Calculations on Rh5Mn in P-3m1 with PBEsol yield a DOS near EF (about ±0.2 eV) of 1.256 states/eV per atom, a spin polarisation of the electronic states near the Fermi level of 3.16 % and a largest local spin magnetic moment μ_spin of 1.213 Bohr magnetons.

With LDA, we obtain for Co4IrAl5 in P4/mmm (remark: doubtful) a DOS near EF (about ±0.2 eV) of 0.467 states/eV per atom and a largest local spin magnetic moment μ_spin of 0.000 Bohr magnetons.

With LDA, we obtain for InAl3Sb4 in Fmmm a DOS near EF (about ±0.2 eV) of 0.562 states/eV per atom.

With optB88-vdW, we obtain for the Pt-Pd compound PtPd5 in #12 a DOS near EF (about ±0.2 eV) of 2.109 states/eV per atom.

With PBEsol, we obtain for HfZr2NiSi4 in Pm (-2.25% biaxial strain in the (010) plane, other dimensions held) a DOS near EF (about ±0.2 eV) of 0.475 states/eV per atom, an E(ε) − E(0) of 16.16 meV atom⁻¹ and a mean biaxial stress (tension positive) of -7.535 GPa.

Calculations on WRu5Al4 in P4/mmm with LDA yield a DOS near EF (about ±0.2 eV) of 0.742 states/eV per atom.

With N12, we obtain for the nickel copper silicide Ni5CuSi4 in #123 a DOS near EF (about ±0.2 eV) of 0.371 states/eV per atom.

Calculations on the Mg-Pd-Al compound Mg2PdAl in #194 with PBEsol yield a DOS near EF (about ±0.2 eV) of 0.307 states/eV per atom, a Hill-averaged shear modulus GH of 45.50 GPa, a Hill Young's modulus EH of 115.1 GPa, a single-crystal elastic constant C11 of 156.0 GPa, a single-crystal elastic constant C12 of 73.26 GPa and a single-crystal elastic constant C13 of 40.72 GPa.

Calculations on K2Ag2CuPdS4 in #8 (in the K2Na2CuPdS4 lattice) with r2SCAN+D3(BJ) (remark: doubtful: a control may not isolate what it is meant to, or may not be quite as described) yield a DOS near EF (about ±0.2 eV) of 0.229 states/eV per atom.

Calculations on hexagonal tantalum diboride (biaxially strained by +1.5% in the (10-10) plane) with r²SCAN yield a DOS near EF (about ±0.2 eV) of 0.340 states/eV per atom, a mean Fermi velocity ⟨vF⟩ of 8.783 10⁵ m/s, an E(ε) − E(0) of 7.924 meV atom⁻¹ and a mean biaxial stress (tension positive) of 9.068 GPa.

Calculations on Pt4Mn3Fe in I4/mmm with PBEsol (remark: not the ground state) yield a DOS near EF (about ±0.2 eV) of 1.001 states/eV per atom, a spin polarisation of the electronic states near the Fermi level of -11.59 %, a Hill-averaged shear modulus GH of 72.92 GPa, a Hill Young's modulus EH of 191.4 GPa, a single-crystal elastic constant C11 of 267.1 GPa and a single-crystal elastic constant C12 of 59.05 GPa.

Calculations on CuPtAgAl in F-43m with LDA yield a DOS near EF (about ±0.2 eV) of 0.312 states/eV per atom and a mean Fermi velocity ⟨vF⟩ of 10.85 10⁵ m/s.

With PBEsol, we obtain for the yttrium manganese lead silicide YMn2PbSi in #107 (remark: not the ground state) a DOS near EF (about ±0.2 eV) of 0.547 states/eV per atom, a spin polarisation of the electronic states near the Fermi level of -17.13 %, a largest local spin magnetic moment μ_spin of 2.194 Bohr magnetons and a μ_orb of the most magnetic element of 0.021 Bohr magnetons.

With r2SCAN+rVV10, we obtain for Ge2TiSe2Te2 in #12 (remark: doubtful: the cell's symmetry or starting geometry may have kept it from a lower structure) a DOS near EF (about ±0.2 eV) of 0.273 states/eV per atom.

Calculations on WIr2Ga in P4/mmm with rSCAN yield a DOS near EF (about ±0.2 eV) of 0.329 states/eV per atom and a mean Fermi velocity ⟨vF⟩ of 7.086 10⁵ m/s.

With r2SCAN-L, we obtain for cobalt monoboride (CoB) in #62 (remark: doubtful: the average over energy may be far from the value at the Fermi level itself, and can even change the other way) a DOS near EF (about ±0.2 eV) of 0.217 states/eV per atom.

With BEEF-vdW, we obtain for the Fe-Co-Al compound Fe4CoAl5 in #123 a DOS near EF (about ±0.2 eV) of 0.970 states/eV per atom, a spin polarisation of the electronic states near the Fermi level of -71.09 % and a largest local spin magnetic moment μ_spin of 0.744 Bohr magnetons.

With WC, we obtain for Ga3PAs2 in #164 (in the In3PAs2 lattice) a DOS near EF (about ±0.2 eV) of 0.644 states/eV per atom.

Calculations on V2GaB in P63/mmc (on the lattice of V2GaC) with HSE06 yield a DOS near EF (about ±0.2 eV) of 0.233 states/eV per atom.

Calculations on Mg3YLu2Ir2Au in Amm2 with MS2 yield a DOS near EF (about ±0.2 eV) of 0.569 states/eV per atom.

With LDA, we obtain for the yttrium nickel aluminum silicide YNiAl4Si2 in #166 a DOS near EF (about ±0.2 eV) of 0.245 states/eV per atom.

Calculations on Ni3SbI3 in #6 with PBEsol yield a DOS near EF (about ±0.2 eV) of 0.840 states/eV per atom.

Calculations on the Nb-Pd compound NbPd2 in #71 with HSE06 yield a DOS near EF (about ±0.2 eV) of 0.482 states/eV per atom and a mean Fermi velocity ⟨vF⟩ of 6.765 10⁵ m/s.

With r2SCAN+SOC, we obtain for the Sr-Au-Bi compound Sr2Au2Bi in #71 a DOS near EF (about ±0.2 eV) of 0.410 states/eV per atom.

With r²SCAN, we obtain for the lanthanum zirconium platinum germanide LaZrPt2Ge2 in #164 a DOS near EF (about ±0.2 eV) of 0.438 states/eV per atom.

Calculations on Hf2Co in I4/mcm (on the lattice of Ta2Co) with LDA yield a DOS near EF (about ±0.2 eV) of 1.201 states/eV per atom.

Calculations on Sc5PSe4 in #87 (-1.6% uniaxial deformation along [100]) with PBEsol yield a DOS near EF (about ±0.2 eV) of 0.500 states/eV per atom, an E(ε) − E(0) of 2.354 meV atom⁻¹ and a stress along the uniaxial loading direction (positive for tension) of -2.418 GPa.

With optB88-vdW, we obtain for the niobium aluminum nitride Nb2AlN in #194 a DOS near EF (about ±0.2 eV) of 0.285 states/eV per atom.

With r²SCAN, we obtain for MgPt2Al in P4/mmm a DOS near EF (about ±0.2 eV) of 0.267 states/eV per atom and a mean Fermi velocity ⟨vF⟩ of 7.742 10⁵ m/s.

Calculations on Si5C3 in #115 (in the Ge5C3 lattice) with r²SCAN (remark: doubtful: the k-mesh, or the interpolation on it, may be too coarse) yield a DOS near EF (about ±0.2 eV) of 0.235 states/eV per atom.

With PBEsol, we obtain for the Sr-Ni-Sn compound SrNiSn3 in #107 a DOS near EF (about ±0.2 eV) of 0.346 states/eV per atom.

Calculations on HfWMn4 in F-43m (on the lattice of TiWMn4) with r²SCAN yield a DOS near EF (about ±0.2 eV) of 1.360 states/eV per atom.